1. V,N-codoped t-HfO<sub>2</sub> (P42/nmc) with 6.25% V on the cation sublattice and 3.12% N on the anion sublattice, relaxed lattice parameters and positions (zero stress), one Hf<sub>30</sub>V<sub>2</sub>O<sub>62</sub>N<sub>2</sub> SQS, no configurational averaging: HSE06 on r²SCAN+rVV10 geometries (remark: the same calculation in r2SCAN+rVV10 missed its lab check) energy relative to the polar Pca21 phase 35.1 meV per formula unit
2. tetragonal ZrO<sub>2</sub>:Y,Nb (P42/nmc, 3.12% Y and 3.12% Nb relative to all cations), relaxed lattice parameters and positions (zero stress), one Zr<sub>30</sub>YNbO<sub>64</sub> SQS, no configurational averaging: DFT-r2SCAN (remark: the same calculation in r2SCAN+rVV10 missed its lab check) energy relative to the polar Pca21 phase 23.3 meV per formula unit
3. Pbca ZrO<sub>2</sub> doped with Nb on 12.5% of cation sites, charge-compensated by vacancies on 3.12% of cation sites, relaxed lattice parameters and positions (zero stress), one Zr<sub>27</sub>Nb<sub>4</sub>O<sub>64</sub> SQS, no configurational averaging: DFT-PBEsol (remark: not checked against measurements) energy relative to the polar Pca21 phase -13.3 meV per formula unit
4. germanium-doped Hf<sub>0.5</sub>Zr<sub>0.5</sub>O<sub>2</sub>, monoclinic P21/c polymorph, 9.38% cation-site doping, relaxed lattice parameters and positions (zero stress), one Zr<sub>15</sub>Hf<sub>14</sub>Ge<sub>3</sub>O<sub>64</sub> SQS, no configurational averaging: DFT-r2SCAN (remark: not checked against measurements) energy relative to the polar Pca21 phase -42.8 meV per formula unit